Simulation summary

[r2SCAN+U] Ba₂NiRhO₆ (Fm3̄m, No. 225): energy difference ΔE = E(AFM) − E(FM) with both states in the same structure = 13.0 meV per magnetic atom, shift in FM stabilisation energy relative to antiparallel order for each 1% of volume expansion = -0.38 meV per magnetic atom, relative volume excess of the ferromagnetic state over the antiparallel spin state = -0.07 %, local moment size ratio m_FM/m_AFM = 1.03
[r2SCAN] TmMnCo₂Si₂ (Pmn2₁, No. 31) (remark: 4f moments left out): energy difference ΔE = E(AFM) − E(FM) with both states in the same structure = 19.0 meV per magnetic atom, shift in FM stabilisation energy relative to antiparallel order for each 1% of volume expansion = -1.96 meV per magnetic atom, relative volume excess of the ferromagnetic state over the antiparallel spin state = -0.54 %, local moment size ratio m_FM/m_AFM = 1.00
[r2SCAN+U] delafossite CuCrO₂: energy difference ΔE = E(AFM) − E(FM) with both states in the same structure = -11.4 meV per magnetic atom, shift in FM stabilisation energy relative to antiparallel order for each 1% of volume expansion = 3.62 meV per magnetic atom, relative volume excess of the ferromagnetic state over the antiparallel spin state = 0.77 %, local moment size ratio m_FM/m_AFM = 1.01, relative reduction in E_FM − E_AFM at ΔV/V = +1% = 31.8 %, energy difference E_FM − E_AFM at the same geometry = 11 meV per magnetic atom
[r2SCAN] CoPd₂ (Immm, No. 71): energy difference ΔE = E(AFM) − E(FM) with both states in the same structure = 75.9 meV per magnetic atom, shift in FM stabilisation energy relative to antiparallel order for each 1% of volume expansion = -4.16 meV per magnetic atom, relative volume excess of the ferromagnetic state over the antiparallel spin state = -0.91 %, local moment size ratio m_FM/m_AFM = 1.11
[r2SCAN+U] NiWF₆ (R3̄, No. 148): energy difference ΔE = E(AFM) − E(FM) with both states in the same structure = -38.5 meV per magnetic atom, shift in FM stabilisation energy relative to antiparallel order for each 1% of volume expansion = 1.13 meV per magnetic atom, relative volume excess of the ferromagnetic state over the antiparallel spin state = 1.13 %, local moment size ratio m_FM/m_AFM = 1.02, relative reduction in E_FM − E_AFM at ΔV/V = +1% = 2.9 %, energy difference E_FM − E_AFM at the same geometry = 39 meV per magnetic atom
[r2SCAN+U] Ca₄Mn₃SnO₁₂ (P2₁/c, No. 14): energy difference ΔE = E(AFM) − E(FM) with both states in the same structure = -10.7 meV per magnetic atom, shift in FM stabilisation energy relative to antiparallel order for each 1% of volume expansion = 1.17 meV per magnetic atom, relative volume excess of the ferromagnetic state over the antiparallel spin state = 0.14 %, local moment size ratio m_FM/m_AFM = 1.01, absolute change in the FM–AFM energy difference for a 1% volume increase = 1.17 meV per magnetic atom, magnitude of the volume change needed to make the two magnetic orders degenerate = 8.0 %
[r2SCAN+U] NiReF6 (Pn-3): energy difference ΔE = E(AFM) − E(FM) with both states in the same structure = -24.5 meV per magnetic atom, shift in FM stabilisation energy relative to antiparallel order for each 1% of volume expansion = 2.11 meV per magnetic atom, relative volume excess of the ferromagnetic state over the antiparallel spin state = 1.48 %, local moment size ratio m_FM/m_AFM = 1.02, absolute change in the FM–AFM energy difference for a 1% volume increase = 2.11 meV per magnetic atom, magnitude of the volume change needed to make the two magnetic orders degenerate = 10.3 %
[r2SCAN+U] layered perovskite Rb₂NiF₄: energy difference ΔE = E(AFM) − E(FM) with both states in the same structure = -44.5 meV per magnetic atom, shift in FM stabilisation energy relative to antiparallel order for each 1% of volume expansion = 1.04 meV per magnetic atom, local moment size ratio m_FM/m_AFM = 1.01, relative volume excess of the ferromagnetic state over the antiparallel spin state = 0.30 %
[r2SCAN] ScMnCoRh (F-43m): energy difference ΔE = E(AFM) − E(FM) with both states in the same structure = 72.9 meV per magnetic atom, shift in FM stabilisation energy relative to antiparallel order for each 1% of volume expansion = -5.53 meV per magnetic atom, relative volume excess of the ferromagnetic state over the antiparallel spin state = -2.20 %, local moment size ratio m_FM/m_AFM = 1.02
[r2SCAN+U] SrV₂Cl₆ (P3̄1m, No. 162): energy difference ΔE = E(AFM) − E(FM) with both states in the same structure = -4.6 meV per magnetic atom, shift in FM stabilisation energy relative to antiparallel order for each 1% of volume expansion = 0.46 meV per magnetic atom, relative volume excess of the ferromagnetic state over the antiparallel spin state = 0.17 %, local moment size ratio m_FM/m_AFM = 1.01, absolute change in the FM–AFM energy difference for a 1% volume increase = 0.46 meV per magnetic atom, magnitude of the volume change needed to make the two magnetic orders degenerate = 6.7 %
[r2SCAN+U] LiAlVF₆ (P3̄1c, No. 163): energy difference ΔE = E(AFM) − E(FM) with both states in the same structure = -0.6 meV per magnetic atom, shift in FM stabilisation energy relative to antiparallel order for each 1% of volume expansion = 0.04 meV per magnetic atom, relative volume excess of the ferromagnetic state over the antiparallel spin state = 0.01 %, local moment size ratio m_FM/m_AFM = 1.00
[r2SCAN+U] MnPdF₆ (Fm3̄m, No. 225): energy difference ΔE = E(AFM) − E(FM) with both states in the same structure = 72.6 meV per magnetic atom, shift in FM stabilisation energy relative to antiparallel order for each 1% of volume expansion = -2.61 meV per magnetic atom, relative volume excess of the ferromagnetic state over the antiparallel spin state = -0.75 %, local moment size ratio m_FM/m_AFM = 1.03